Within r²SCAN, Eu2H2N [P-3m1, no. 164] is found to have a ρ of 7.14 g/cm³, an energy above the convex hull of competing phases of 21 meV/atom, an E_coh of 3.61 eV atom⁻¹ and a total DOS at the Fermi energy of 1.24 per eV per atom.

Within r²SCAN, Er4VHO3(C2O4)2(HPO3)3·8H2O [P1, no. 1] is found to have a formation energy of -1.79 eV atom⁻¹.

Within r2SCAN+rVV10, a neutral vacancy on the Br sublattice in vacancy-ordered double perovskite Br6Rb2Sn (μ_Br at the Br-rich limit) is found to have an E_f of 1.69 eV.

CaF7P [P-1, no. 2] was studied in GGA-PBEsol, where its relaxed Ce³⁺ 5d level energy equals 4.49 eV.

F6GaTl [R-3, no. 148] was studied in r2SCAN+rVV10, where its electron DOS mass equals 0.56 m₀, its smallest principal value of the conduction-band effective mass tensor equals 0.53 m₀, its electron effective mass in the heaviest direction equals 0.60 m₀, its m*_DOS,h equals 10.45 m₀, its smallest principal effective mass of holes equals 3.81 m₀ and its mh* along the heaviest direction equals 4.70 m₀.

Sc4O4SeS [P-6m2] was studied in HSE, where its theoretical VBM–CBM gap equals 2.19 eV.

Within r²SCAN, a neutral vacancy on the O sublattice in GdMo2O9Sb [C2/c, no. 15] is found to have a change in net spin moment caused by a single vacancy of 0.00 Bohr magnetons.

Mg3Nb6O9F2 [P-3m1] was studied in r²SCAN, where its shear modulus μ equals 79 GPa and its Young's modulus E equals 206 GPa.